{"formula": "ZnMn2S3", "sg": "No. 71", "case": "(001) surface plane, 10.7 Å film", "xc": "GGA-PBEsol", "remark": "not the ground state", "surface energy per unit area [J m⁻²]": 0.8}
{"formula": "ZrHfSr2O6", "sg": "No. 87", "case": "(100) surface plane, 11.6 Å film", "xc": "GGA-PBE", "surface energy per unit area [J m⁻²]": 1.1}
{"formula": "WGeSi", "sg": "No. 107", "case": "(110) surface plane, 11.5 Å film", "xc": "GGA-PBEsol", "surface energy per unit area [J m⁻²]": 2.3}
{"formula": "Ca2Au2Pb", "sg": "P4/mbm", "case": "(100) surface, 4.0 Å film", "xc": "GGA-PBEsol", "surface energy per unit area [J m⁻²]": 0.9}
{"formula": "Ca4SrS5", "sg": "No. 166", "case": "(11-20) surface plane, 8.1 Å film", "xc": "SevenNet-l3i5 (machine-learned potential)", "surface energy per unit area [J m⁻²]": 0.8}
{"formula": "PdYGe", "sg": "No. 216", "case": "(110) surface plane, 6.8 Å film", "xc": "GGA-PBEsol", "remark": "doubtful: it includes the strain energy of another functional's geometry", "surface energy per unit area [J m⁻²]": 1.2}
{"formula": "SnNi2Li", "sg": "No. 225", "case": "(110) surface plane, 4.2 Å film", "xc": "LDA", "remark": "doubtful: it includes the strain energy of another functional's geometry", "surface energy per unit area [J m⁻²]": 1.1}
{"formula": "TiNbO4", "sg": "No. 119", "case": "(100) surface plane, 5.9 Å film", "xc": "PET-OMat-S (machine-learned potential)", "surface energy per unit area [J m⁻²]": 0.6}